formula	space group	method	result
C4H14Cl2NO8Sm	P21	r2SCAN+rVV10	N-site V_zz 1.99 ×10²¹ V/m²; (V_xx − V_yy)/V_zz at the N site 0.15; unsigned quadrupole coupling constant (QCC) of N 0.985 MHz; maximum nitrogen nuclear quadrupole resonance (NQR) frequency 0.775 MHz
BaP2TeO8	R32	r2SCAN meta-GGA	Ba-site V_zz 11.8 ×10²¹ V/m²; (V_xx − V_yy)/V_zz at the Ba site 0.00; unsigned quadrupole coupling constant (QCC) of Ba 67.3 MHz; maximum barium nuclear quadrupole resonance (NQR) frequency 33.6 MHz; P-site V_zz -2.50 ×10²¹ V/m²; (V_xx − V_yy)/V_zz at the P site 0.00
Al16Pd9Sr2	Immm	r2SCAN meta-GGA	Sr-site V_zz -3.45 ×10²¹ V/m²; (V_xx − V_yy)/V_zz at the Sr site 0.17; unsigned quadrupole coupling constant (QCC) of Sr 25.4 MHz; maximum strontium nuclear quadrupole resonance (NQR) frequency 4.22 MHz
InCaRbF6	Imma	r2SCAN meta-GGA	Rb-site V_zz -3.31 ×10²¹ V/m²; (V_xx − V_yy)/V_zz at the Rb site 0.43; unsigned quadrupole coupling constant (QCC) of Rb 10.7 MHz; maximum rubidium nuclear quadrupole resonance (NQR) frequency 5.50 MHz; Ca-site V_zz -3.19 ×10²¹ V/m²; (V_xx − V_yy)/V_zz at the Ca site 0.54
YbLaSe3	Cmcm	r2SCAN+rVV10	La-site V_zz -7.01 ×10²¹ V/m²; (V_xx − V_yy)/V_zz at the La site 0.42; unsigned quadrupole coupling constant (QCC) of La 34.9 MHz; maximum lanthanum nuclear quadrupole resonance (NQR) frequency 7.34 MHz
Au2SrSb2	P4/nmm	r2SCAN+rVV10	Sr-site V_zz 0.79 ×10²¹ V/m²; (V_xx − V_yy)/V_zz at the Sr site 0.00; unsigned quadrupole coupling constant (QCC) of Sr 5.84 MHz; maximum strontium nuclear quadrupole resonance (NQR) frequency 0.973 MHz
C14H19CrNO2S2	P-1	r2SCAN+rVV10	N-site V_zz -7.65 ×10²¹ V/m²; (V_xx − V_yy)/V_zz at the N site 0.07; unsigned quadrupole coupling constant (QCC) of N 3.78 MHz; maximum nitrogen nuclear quadrupole resonance (NQR) frequency 2.90 MHz; Cr-site V_zz 4.24 ×10²¹ V/m²; (V_xx − V_yy)/V_zz at the Cr site 0.48
PrCrTeO6	P-31c	r2SCAN+U	O-site V_zz 9.61 ×10²¹ V/m²; (V_xx − V_yy)/V_zz at the O site 0.59; unsigned quadrupole coupling constant (QCC) of O 5.95 MHz; maximum oxygen nuclear quadrupole resonance (NQR) frequency 1.68 MHz
VHf2NaF11	C2/m	r2SCAN+U	Na-site V_zz 1.75 ×10²¹ V/m²; (V_xx − V_yy)/V_zz at the Na site 0.30; unsigned quadrupole coupling constant (QCC) of Na 4.40 MHz; maximum sodium nuclear quadrupole resonance (NQR) frequency 2.23 MHz; Hf-site V_zz 16.6 ×10²¹ V/m²; (V_xx − V_yy)/V_zz at the Hf site 0.84
PdLa2Ge3	Imm2	r2SCAN meta-GGA	Pd-site V_zz 14.6 ×10²¹ V/m²; (V_xx − V_yy)/V_zz at the Pd site 0.27; unsigned quadrupole coupling constant (QCC) of Pd 234 MHz; maximum palladium nuclear quadrupole resonance (NQR) frequency 69.1 MHz
AgVO3·H2O	Pnma	r2SCAN+rVV10	Ag-site V_zz -12.0 ×10²¹ V/m²; (V_xx − V_yy)/V_zz at the Ag site 0.40; V-site V_zz 3.56 ×10²¹ V/m²; (V_xx − V_yy)/V_zz at the V site 0.41; unsigned quadrupole coupling constant (QCC) of V 4.47 MHz; maximum vanadium nuclear quadrupole resonance (NQR) frequency 0.942 MHz
Sn4Co2BaO11	C2/c	r2SCAN+U	Ba-site V_zz -7.48 ×10²¹ V/m²; (V_xx − V_yy)/V_zz at the Ba site 0.01; unsigned quadrupole coupling constant (QCC) of Ba 42.7 MHz; maximum barium nuclear quadrupole resonance (NQR) frequency 21.4 MHz
ScCu2GdO2Se2	P4mm	r2SCAN meta-GGA	Gd-site V_zz 7.84 ×10²¹ V/m²; (V_xx − V_yy)/V_zz at the Gd site 0.00; unsigned quadrupole coupling constant (QCC) of Gd 241 MHz; maximum gadolinium nuclear quadrupole resonance (NQR) frequency 120 MHz; Cu-site V_zz 1.41 ×10²¹ V/m²; (V_xx − V_yy)/V_zz at the Cu site 0.19
VMo14Cr	P4/mmm	r2SCAN meta-GGA	V-site V_zz -0.17 ×10²¹ V/m²; (V_xx − V_yy)/V_zz at the V site 0.00; unsigned quadrupole coupling constant (QCC) of V 0.208 MHz; maximum vanadium nuclear quadrupole resonance (NQR) frequency 0.045 MHz; Cr-site V_zz -0.31 ×10²¹ V/m²; (V_xx − V_yy)/V_zz at the Cr site 0.00
HfZrCS	P-3m1	r2SCAN meta-GGA	Hf-site V_zz 2.12 ×10²¹ V/m²; (V_xx − V_yy)/V_zz at the Hf site 0.00; unsigned quadrupole coupling constant (QCC) of Hf 173 MHz; maximum hafnium nuclear quadrupole resonance (NQR) frequency 37.1 MHz; Zr-site V_zz 1.17 ×10²¹ V/m²; (V_xx − V_yy)/V_zz at the Zr site 0.00
Al2SrSiO6	C2/c	r2SCAN meta-GGA	Sr-site V_zz -10.9 ×10²¹ V/m²; (V_xx − V_yy)/V_zz at the Sr site 0.47; unsigned quadrupole coupling constant (QCC) of Sr 80.3 MHz; maximum strontium nuclear quadrupole resonance (NQR) frequency 13.1 MHz; Al-site V_zz -3.20 ×10²¹ V/m²; (V_xx − V_yy)/V_zz at the Al site 0.78
Ga3Pt2RhSc3	P-62m	r2SCAN meta-GGA	Sc-site V_zz 1.54 ×10²¹ V/m²; (V_xx − V_yy)/V_zz at the Sc site 0.75; unsigned quadrupole coupling constant (QCC) of Sc 8.18 MHz; maximum scandium nuclear quadrupole resonance (NQR) frequency 1.65 MHz; Rh-site V_zz 8.87 ×10²¹ V/m²; (V_xx − V_yy)/V_zz at the Rh site 0.00
In2YCaTe4	P2/m	r2SCAN+rVV10	Ca-site V_zz -0.41 ×10²¹ V/m²; (V_xx − V_yy)/V_zz at the Ca site 0.60; unsigned quadrupole coupling constant (QCC) of Ca 0.404 MHz; maximum calcium nuclear quadrupole resonance (NQR) frequency 0.083 MHz; Y-site V_zz -1.03 ×10²¹ V/m²; (V_xx − V_yy)/V_zz at the Y site 0.44
Ir5Mg2GeB2	P4/mbm	r2SCAN meta-GGA	Mg-site V_zz 0.83 ×10²¹ V/m²; (V_xx − V_yy)/V_zz at the Mg site 0.15; unsigned quadrupole coupling constant (QCC) of Mg 4.00 MHz; maximum magnesium nuclear quadrupole resonance (NQR) frequency 1.19 MHz; Ge-site V_zz 9.31 ×10²¹ V/m²; (V_xx − V_yy)/V_zz at the Ge site 0.00
Co2PS3	P21	r2SCAN meta-GGA	P-site V_zz 9.66 ×10²¹ V/m²; (V_xx − V_yy)/V_zz at the P site 0.08
Sc2YIO8	Cmmm	r2SCAN meta-GGA	Y-site V_zz 19.2 ×10²¹ V/m²; (V_xx − V_yy)/V_zz at the Y site 0.55; Sc-site V_zz -2.36 ×10²¹ V/m²; (V_xx − V_yy)/V_zz at the Sc site 0.10; unsigned quadrupole coupling constant (QCC) of Sc 12.5 MHz; maximum scandium nuclear quadrupole resonance (NQR) frequency 2.68 MHz
LiInNpBr6	P-31c	r2SCAN+U	Li-site V_zz 0.00 ×10²¹ V/m²; In-site V_zz -1.13 ×10²¹ V/m²; (V_xx − V_yy)/V_zz at the In site 0.00; unsigned quadrupole coupling constant (QCC) of In 21.0 MHz; maximum indium nuclear quadrupole resonance (NQR) frequency 3.50 MHz; Br-site V_zz 11.2 ×10²¹ V/m²
V2O3F	Amm2	r2SCAN+U	F-site V_zz -7.82 ×10²¹ V/m²; (V_xx − V_yy)/V_zz at the F site 0.52
BiCeK2Se4	P2/m	r2SCAN+rVV10	Bi-site V_zz 4.47 ×10²¹ V/m²; (V_xx − V_yy)/V_zz at the Bi site 0.76; unsigned quadrupole coupling constant (QCC) of Bi 45.6 MHz; maximum bismuth nuclear quadrupole resonance (NQR) frequency 7.24 MHz
Nb2Ti3Ge3	P63/mcm	r2SCAN meta-GGA	Ti-site V_zz -3.79 ×10²¹ V/m²; (V_xx − V_yy)/V_zz at the Ti site 0.16; unsigned quadrupole coupling constant (QCC) of Ti 22.7 MHz; maximum titanium nuclear quadrupole resonance (NQR) frequency 4.84 MHz; Nb-site V_zz -3.95 ×10²¹ V/m²; (V_xx − V_yy)/V_zz at the Nb site 0.00
Ni3SiB	C2/m	r2SCAN meta-GGA	Si-site V_zz -2.99 ×10²¹ V/m²; (V_xx − V_yy)/V_zz at the Si site 0.95; B-site V_zz 0.28 ×10²¹ V/m²; (V_xx − V_yy)/V_zz at the B site 0.28; unsigned quadrupole coupling constant (QCC) of B 0.273 MHz; maximum boron nuclear quadrupole resonance (NQR) frequency 0.138 MHz
alpha-lead(II) oxide	-	r2SCAN+rVV10	Pb-site V_zz -25.2 ×10²¹ V/m²; (V_xx − V_yy)/V_zz at the Pb site 0.00; O-site V_zz -0.18 ×10²¹ V/m²; (V_xx − V_yy)/V_zz at the O site 0.00; unsigned quadrupole coupling constant (QCC) of O 0.112 MHz; maximum oxygen nuclear quadrupole resonance (NQR) frequency 0.033 MHz
Co2LaCsBr8	R-3	r2SCAN+U+rVV10	Cs-site V_zz 2.21 ×10²¹ V/m²; (V_xx − V_yy)/V_zz at the Cs site 0.00; unsigned quadrupole coupling constant (QCC) of Cs 0.183 MHz; maximum cesium nuclear quadrupole resonance (NQR) frequency 0.039 MHz; La-site V_zz -1.47 ×10²¹ V/m²; (V_xx − V_yy)/V_zz at the La site 0.00
Pd6CuZn2	Fmmm	r2SCAN meta-GGA	Cu-site V_zz -1.18 ×10²¹ V/m²; (V_xx − V_yy)/V_zz at the Cu site 0.08; unsigned quadrupole coupling constant (QCC) of Cu 6.27 MHz; maximum copper nuclear quadrupole resonance (NQR) frequency 3.14 MHz; Zn-site V_zz -0.78 ×10²¹ V/m²; (V_xx − V_yy)/V_zz at the Zn site 0.22
FeNb4Si	I422	r2SCAN meta-GGA	Nb-site V_zz 4.55 ×10²¹ V/m²; (V_xx − V_yy)/V_zz at the Nb site 0.83; unsigned quadrupole coupling constant (QCC) of Nb 35.2 MHz; maximum niobium nuclear quadrupole resonance (NQR) frequency 5.53 MHz; Fe-site V_zz -1.08 ×10²¹ V/m²; (V_xx − V_yy)/V_zz at the Fe site 0.58
GaInF4	C2/c	r2SCAN meta-GGA	In-site V_zz 2.69 ×10²¹ V/m²; (V_xx − V_yy)/V_zz at the In site 0.31; unsigned quadrupole coupling constant (QCC) of In 50.2 MHz; maximum indium nuclear quadrupole resonance (NQR) frequency 8.30 MHz; Ga-site V_zz 2.58 ×10²¹ V/m²; (V_xx − V_yy)/V_zz at the Ga site 0.49
Cs3KPb4	Cmcm	r2SCAN meta-GGA	K-site V_zz -4.35 ×10²¹ V/m²; (V_xx − V_yy)/V_zz at the K site 0.17; unsigned quadrupole coupling constant (QCC) of K 6.35 MHz; maximum potassium nuclear quadrupole resonance (NQR) frequency 3.19 MHz